fluorinated (111) facet of bixbyite In2O3 carrying 3.4 F per square nanometre, reaction In* + 3 F* + 3 HCOOH(g) → In vacancy + In(HCOO)3(g) + 3 HF(g) at a top In atom (originally bonded to 3 O and 3 F), in-plane supercell area: 1.78 nm2
functional: r2SCAN+rVV10
remark: this method missed its lab check on which materials etch
overall reaction energy per atom removed: 5.12 eV

the aqueous cleavage of the Ge-Si bond of Ge(SiH3)(OH)2-SiH3 (a cluster model of SiGe) by HF2⁻, 2 further explicit waters, etchant at 1 mol/L, an alternative to the lowest path found, associative path
functional: ωB97M-V/SMD//B3LYP-D4
remark: this method missed its lab check; ωB97M-V's barriers for Ge and SiGe are far above those from measured etch rates
Gibbs energy barrier at 25 °C (largest rise from the reactants or any minimum reached first): 132.2 kJ/mol

HfSiO4 (I41/amd), In on Si's site
functional: r²SCAN
unpaired electrons (charge +3): 0.0
unpaired electrons (charge +2): 1
unpaired electrons (charge +1): 0.0
unpaired electrons (charge 0): 1
unpaired electrons (charge -1): 0.0
unpaired electrons (charge -3): 0.0

BaIr2P2 (I4/mmm, no. 139), relaxed using the r2SCAN functional
functional: HSE06 + Boltzmann transport with a constant relaxation time
remark: the same calculation in r2SCAN missed its lab check on Hall coefficients for a constant mean free path; a component's sign depends on the scattering that is assumed
ordinary weak-field Hall coefficient at 295 K (negative if electron-like) (field along a): 0.852 ×10⁻¹⁰ m³/C
ordinary weak-field Hall coefficient at 295 K (negative if electron-like) (field along c): -1.67 ×10⁻¹⁰ m³/C
ordinary weak-field Hall coefficient at 295 K (negative if electron-like) (averaged over directions): 0.013 ×10⁻¹⁰ m³/C

interstitial Ag in amorphous WN, initially placed in the largest voids and relaxed, averaged over sites
functional: r²SCAN
remark: not checked against measurements; a learned potential made the glass; the glass settled further at some sites
solution energy (against bulk Ag): 1.87 eV

zincblende AlAs, substitutional iron impurity at the aluminum site
functional: HSE06
remark: less sure for a partly filled d or f shell; this method missed its lab check
transition level above valence band (0/-1): 0.84 eV
transition level below conduction band (0/-1): 1.25 eV

quartz (O2Si) (P3221, no. 154), substitutional tin impurity at the silicon site paired with a substitutional arsenic impurity at the silicon site, charge +1, atom: As with 4 O at 1.67 to 1.69 Å, part of the defect
functional: HSE06 ΔSCF on r2SCAN geometries
remark: such values missed their lab check
core-level As 3d binding-energy shift (relative to As on Si's site at charge +1): -0.31 eV

bare Ir(111), C atom (bonded to O and W; one of 4 alike) of intact adsorbed W(CO)6, coverage 0.98 per nm²
functional: r2SCAN+rVV10
remark: at best metastable, as a reacted form is lower
bond length C-O: 1.14 Å
bond length C-W: 2.07 Å
height above the adsorbate-free surface's top heavy atom: 3.0 Å

the reaction Ru(EtCp)2* → Ru(EtCp)* + (EtCp)* on Ru(10-15) precovered with 1.2 (EtCp) per nm², 1.69 nm² cell
functional: harmonic transition-state theory on r2SCAN+rVV10//rev-vdW-DF2
remark: the same calculation in rev-vdW-DF2 missed its lab check on clean surfaces' barriers; may be too fast, as any rise to the separated fragments isn't counted
log10 of the reaction probability per collision from the gas (300 °C, if the layer doesn't block it): 0.0

In-doped wurtzite AlN with In on 8.33% of cation sites, (0001) film, +2% biaxial strain, Al44In4N48 SQS cell, homogeneous polarization switching via the h-BN-like structure
functional: LDA
remark: the same calculation in r2SCAN+rVV10 missed its lab check; real films switch at far lower fields
intrinsic coercive field from the path's steepest slope (forward): 29.5 MV/cm
intrinsic coercive field from the path's steepest slope (backward): 29.4 MV/cm

Si3Ge:Bi (P-4m2, 12.5% of Ge sites, [Bi] = 1.5×10²¹ cm⁻³), chemically ordered alloy, periodic neutral impurities, r2SCAN lattice of the undoped host, spin-orbit coupling neglected
functional: HSE06 on r2SCAN geometries
remark: this method missed its lab check
calculated change in the band gap (undoped host with as many electrons in jellium): -0.058 eV

Al3Lu (Pm-3m, no. 221), Al excess of 0.2 at.%
functional: PBEsol + transition-state theory with r2SCAN vibrations
remark: the same calculation in r2SCAN missed its lab check on diffusion in compounds; a lower path may exist
Arrhenius activation energy at 300 °C of the net-transport (not tracer) diffusivity of Lu: 3.50 eV
log10 of the net-transport (not tracer) diffusivity of Lu in cm²/s at 100 °C: -48.8
log10 of the net-transport (not tracer) diffusivity of Lu in cm²/s at 300 °C: -32.4
log10 of the net-transport (not tracer) diffusivity of Lu in cm²/s at 400 °C: -27.8

monoclinic (P21/c) Hf0.5Zr0.5O2 where La and Si occupy 6.25% and 3.12% of the cation sites and compensating vacancies occupy 1.56% of the O sites, fully relaxed Zr15Hf14La2SiO63 supercell, one special quasi-random structure
functional: r²SCAN
remark: not checked against measurements
shortest edge of the pseudocubic cell: 5.192 Å
middle edge of the pseudocubic cell: 5.206 Å
longest edge of the pseudocubic cell: 5.374 Å

gas-phase reaction [NiI2]2 → 2 NiI2
functional: ωB97M-V//PBE0-D3(BJ)
remark: not checked against measurements; spin-contaminated; a ground state's spin is unsure
dissociation enthalpy at 298 K: 134.4 kJ/mol
Gibbs energy of reaction at 298 K and 1 bar: 85 kJ/mol
Gibbs energy of reaction at 500 K and 1 bar: 50 kJ/mol
Gibbs energy of reaction at 700 K and 1 bar: 15 kJ/mol

aqueous conversion of [Ge(C2H3O2)(OH)3(H2O)] (trigonal bipyramidal, singlet, ligand bound by 1 carboxyl O) to [Ge(C2H4O2)(OH)4] (trigonal bipyramidal, singlet, ligand bound by 1 carboxyl O, protonated at carboxyl O), balanced by liquid water; ligand, in any protonation state: acetate
functional: r2SCAN-D4/SMD//B3LYP-D4 with no outer waters
remark: not checked against measurements
standard Gibbs energy change at 25 °C: 0.8 kJ/mol

gaseous RhI(CO)2⁺, doublet, cation of: dicarbonyliodorhodium
functional: ωB97X-D3(BJ)
Rh-I distance: 2.465 Å
shortest Rh-C distance (center to ligand): 1.839 Å
longest Rh-C distance (center to ligand): 1.998 Å
C-Rh-C angle: 92 degrees
smallest C-Rh-I angle: 89 degrees
largest C-Rh-I angle: 156 degrees